Crystal & Symmetry & Method & Net moment [μB/atom] \\
\hline
pseudocubic cadmium indium selenide & - & HSE06+D3 & 0.00 \\
Ni4CoO5 & I4/m & r2SCAN+U & 0.00 \\
orthorhombic IrYSe3 & Cmcm & r2SCAN & 0.00 \\
orthorhombic PdMg2Ca & Cmcm & r2SCAN & 0.00 \\
Na4Ba5W7O28 & P2 & r2SCAN & 0.00 \\
CaGeO3 & Imma & HSE06 & 0.00 \\
trigonal Cu3TaSr2P4 & P-3m1 & r2SCAN+rVV10 & 0.00 \\
cubic Cu3Pt & Pm-3m & r2SCAN & 0.00 \\
RbZnP & P63/mmc & r2SCANh & 0.00 \\
double perovskite InKCs2F6 & - & r2SCAN & 0.00 \\
rhombohedral PtLi2Si2 & R-3m & r2SCAN & 0.00 \\
NaLiCd2 & P4/mmm & r2SCAN & 0.00 \\
hexagonal Co3Ge2Si & P-62m & r2SCAN & 0.00 \\
triclinic Hg2PbSeS2 & P1 & HSE06+D3 & 0.00 \\
tetragonal GaBiO3 & P4mm & r2SCAN & 0.00 \\
β-SnS & Cmcm & rev-vdW-DF2 & 0.00 \\